DFT results

| crystal | symmetry | system | method | remark | electron effective mass [mₑ] |
|---|---|---|---|---|---|
| rhombohedral CdK₄P₂ | R3̄m | with the lattice vectors of K₄CdAs₂ | PBEsol | - | 0.25 |
| orthorhombic NbAl₃O₇ | Cmcm | - | r2SCAN+D3(BJ)-ATM | doubtful | 1.42 |